Computed values

CaZrIr2 [P4/mmm, no. 123]
functional: DFT-r2SCAN
colour parameter L*: 76
redness (a*): 4
b*: 12
C*: 13

LaNbSn [P4/nmm, no. 129]
functional: DFT-r2SCAN
colour parameter L*: 78
redness (a*): -3
b*: 4
C*: 5

Mo2CrB2 [Immm, no. 71]
functional: DFT-r2SCAN
colour parameter L*: 78
redness (a*): 0.00
b*: 2
C*: 2

Nb5Rh [Cmmm, no. 65]
functional: DFT-r2SCAN
colour parameter L*: 85
redness (a*): 1
b*: 7
C*: 7